{"formula": "Cu", "sg": "Fm-3m", "case": "cleavage through a sheet of Zr on Cu sites in the (111) plane, 4.52 Zr per nm² or 1 per 4 primitive cells of the plane, neutral cell, cut between atomic planes 2.06 Å apart", "xc": "r²SCAN", "remark": "not checked against measurements", "relaxed work of separation W_sep (both surfaces combined) [J/m^2]": 2.47}